Sn replacing Si at the (110) twin boundary in NiSi with the MnP structure, substitutional at the most compressed Si site, one solute per 0.68 nm² by r2SCAN (remark: not checked against measurements) => segregation energy from a substitutional site in bulk NiSi (negative if bound) -0.01 eV